Computed values

[r2SCAN] amorphous In-Ga-Zn oxide (In:Ga:Zn = 2:1:2), O atom (bonded to 1 In and 3 Zn; 2.58 Å from the defect) at interstitial H (charge -1; as H on metal; nearest metals Zn at 1.5 Å, Zn at 1.9 Å, Zn at 2.3 Å, In at 2.7 Å and Zn at 3.3 Å) (remark: such values missed their lab check; a learned potential made the glass; usually not the lowest form at this charge; includes a lasting rearrangement of the glass): electric quadrupole coupling constant C_Q of the O-17 nucleus = -2.96 MHz, quadrupolar asymmetry parameter ηQ = 0.52